DFT results

[TASK] Ag2CaPbBr6 (R3, #146): calculated Eg = 3.89 eV